Simulation summary

| crystal | space group | case | theory | remark | isotropic HFC of ⁸⁷Sr [MHz] | b(⁸⁷Sr) (hyperfine convention A∥ = a + 2b) [MHz] |
|---|---|---|---|---|---|---|
| β-Ga2O3 | C2/m | point defect Sr(Ga), charge +1, spin 1, on the Ga site with 6 O at a mean 2.00 Å, about Cs symmetry, nucleus: Sr with 7 O at 2.25 to 2.87 Å, part of the defect, 2.39 Å from the atom with the most spin | PBEsol on HSE06 geometries | a lower, rearranged state exists; the isotropic part lacks core polarization | -1.91 | -2.63 |